Calculated properties

Compound, Case, Method, Result
the gas-phase oxidative addition RhCl(PF3)2 + CH3CH2I → Rh(C2H5)ClI(PF3)2, -, ωB97X-D3(BJ), "C-I distance (broken bond, in the product) 3.55 Å; C-I Mayer bond order (broken bond, in the product) 0.00; Rh-C distance (new bond in the product) 2.07 Å; Rh-C Mayer bond order (new bond in the product) 1.00; Rh-I distance (new bond in the product) 2.60 Å; Rh-I Mayer bond order (new bond in the product) 0.92"
product complex of the gas-phase reaction HfI4 + Si(OCH3)(OSiH3)3 → Hf(OSi(OSiH3)3)I3 + CH3I, singlet; second reactant: a molecular model of a methoxy group; surface modeled: silica, ωB97X-D3(BJ), C-I distance (bond that the reaction forms) 2.11 Å; C-I Mayer bond order (bond that the reaction forms) 1.02
gas-phase formation of Rh(C2H5)(acac)I(CO) from Rh(acac)(CO) and CH3CH2I via oxidative addition, acac: acetylacetonate, ωB97X-D3(BJ), "C-I distance (broken bond, in the product) 3.39 Å; C-I Mayer bond order (broken bond, in the product) 0.00; Rh-C distance (new bond in the product) 2.04 Å; Rh-C Mayer bond order (new bond in the product) 1.05; Rh-I distance (new bond in the product) 2.58 Å; Rh-I Mayer bond order (new bond in the product) 1.03"
reactant complex of the gas-phase oxidative addition MoCp(CO)(NO) + CH3CH2I → Mo(C2H5)CpI(CO)(NO), 2S+1 = 1, ωB97X-D3(BJ), C-I distance (bond that the reaction breaks) 2.14 Å; C-I Mayer bond order (bond that the reaction breaks) 0.98; Mo-C distance (bond that the reaction forms) 3.88 Å; Mo-C Mayer bond order (bond that the reaction forms) 0.00; Mo-I distance (bond that the reaction forms) 2.70 Å; Mo-I Mayer bond order (bond that the reaction forms) 0.64
gas-phase oxidative addition Rh(C2H4)Cp + CH3CH2I → Rh(C2H4)(C2H5)CpI, -, ωB97X-D3(BJ), "C-I distance (broken bond, in the product) 3.27 Å; C-I Mayer bond order (broken bond, in the product) 0.03; Rh-C distance (new bond in the product) 2.07 Å; Rh-C Mayer bond order (new bond in the product) 0.90; Rh-I distance (new bond in the product) 2.63 Å; Rh-I Mayer bond order (new bond in the product) 0.88"